Calculated properties

1. gaseous MoO2(OH), name: hydroxodioxomolybdenum: ωB97M-V without VV10//ωB97X-D3(BJ) permanent dipole moment (PDM) 3.35 D
2. amorphous HfO2/monolayer WSe2 stack, model's only O atom bonded to five Hf in the amorphous HfO2 in a stack: PBEsol on HSE06+D3(BJ) geometries (remark: atoms' shifts narrowly missed their lab check; one small model of the interface) oxygen 1s core-level binding-energy shift (initial state) from the average over the amorphous HfO2 interior 0.06 eV
3. amorphous In-Ga-Zn oxide (In:Ga:Zn = 2:3:1), Zn atom (neighbours O at 1.93, 2.12 and 2.18 Å; H at 1.56 Å; nearest metal Ga at 3.01 Å; 1.56 Å from the defect) at interstitial H (charge -1; as H on metal; nearest metals Zn at 1.6 Å, Ga at 2.6 Å, Ga at 2.7 Å, Ga at 3.1 Å and Ga at 3.1 Å): r2SCAN ΔSCF (remark: not checked against measurements; a learned potential made the glass; usually not the lowest form at this charge; without the cell's charged background, about 0.2 eV higher per unit of positive charge) EB(Zn 2p) − ⟨EB(Zn 2p, defect-free film)⟩ 0.19 eV
4. orthorhombic Pca2_1 Hf0.5Zr0.5O2 with Gd and Ti on 6.25% and 3.12% of the cation sites and compensating V_O on 1.56% of the O sites, cell relaxed to zero stress, single Zr15Hf14Gd2TiO63 SQS, all units switched together through Pbcm, oxygen penetrating the cation planes: DFT (LDA) (remark: the same calculation in r2SCAN+rVV10 missed its lab check; real films switch at far lower fields) forward-switching intrinsic Ec, from the steepest gradient of the energy–polarization path 16.2 MV/cm, intrinsic coercive field from the maximum slope of the switching path, backward 18.5 MV/cm